First-principles data

Within PET-OMat-S (machine-learned potential), Al₂GaHf [P4/mmm] is found to have a volume of 17.1 Å³ per atom.

Within DFT (r2SCAN), Zn2CuAl [Cmmm] is found to have a volume of 13.8 Å³ per atom.